| Formula | Space group | Case | Functional | Remark | Ionization potential (IP) [eV] |
|---|---|---|---|---|---|
| InAl3P3Sb | R3m | (11-20) surface, 6.1 Å film | LDA | - | 5.33 |
| (11-20)-oriented ScRbS2 surface | #166 | thickness t = 9.5 Å | GGA-PBEsol | - | 4.22 |
| (100)-oriented Al5NP3As surface | #44 | thickness t = 7.5 Å | rMS-RPBEl | - | 5.23 |
| (010)-oriented ordered GeS0.5Se0.25Te0.25 surface | #11 | thickness t = 5.9 Å | GGA-PBEsol | - | 4.76 |
| (100)-oriented ordered PbSe0.4Te0.6 surface | #71 | thickness t = 4.4 Å | GGA-PBEsol | doubtful: the cells may differ in a second way, such as a distortion that only some of them made, so their differences needn't come from the stated change | 4.52 |
| (100)-oriented ordered K0.2Na0.8I surface | #71 | thickness t = 4.6 Å | HSE | - | 6.42 |
| SrAgP | P63/mmc | (11-20) surface, 6.5 Å film | HISS | - | 4.45 |
| α-RuP4 | P21/c | (010) surface, 4.7 Å film | GGA-PBEsol | - | 5.25 |
| C3NH5Br | - | two-dimensional crystal | GAM | - | 6.58 |
| ordered W0.25Mo0.75SeTe | #8 | two-dimensional crystal, layer count 3 | HLE16 | doubtful | 6.70 |
| (110)-oriented Pd2Ba3Ge4 surface | #12 | thickness t = 4.0 Å | HSE | - | 2.68 |
| AgBS2 | - | (100) slab, film thickness ~13 Å, plane indexed on the ordered lattice | GGA-PBEsol | - | 5.72 |
| (10-10)-oriented Ba3Na3AsSb2 surface | #189 | thickness t = 21.6 Å | optB86b-vdW | - | 3.00 |
| (110)-oriented MnO2 surface | #87 | thickness t = 20.6 Å | HISS | not the ground state | 9.35 |
| Ba2BiSbO6 | C2/m | (010) surface, 9.0 Å film | HISS | - | 5.53 |
| (010)-oriented SnZnAsSb surface | #9 | thickness t = 8.6 Å | LDA | - | 4.87 |
| (010)-oriented Zn3Mg3S5Se surface | #8 | thickness t = 17.7 Å | LDA | - | 6.25 |
| (110)-oriented GaLiK2As2 surface | #64 | thickness t = 14.4 Å | optB88-vdW | - | 3.56 |
| (11-20)-oriented Li2Ba2SbBi surface | #187 | thickness t = 4.9 Å | HSE | - | 3.00 |
| La2CoPtO6 | P21/c | (010) surface, 8.7 Å film | r²SCAN | - | 5.04 |
| (100)-oriented InBa2O3Br surface | #129 | thickness t = 8.5 Å | HSE | - | 5.73 |
| Mg2Zn3S5 | Imm2 | (100) surface, 7.7 Å film | rMS-RPBEl | - | 6.17 |
| ZrRb2Br6 | - | (111) slab, approximately 12 Å thick, indexed in the ordered unit cell, with K on the outermost Rb sites | HISS | - | 7.68 |
| WMo2S5Te | Cm | sheet, 1 layer | r2SCAN+D3(BJ) | doubtful | 5.36 |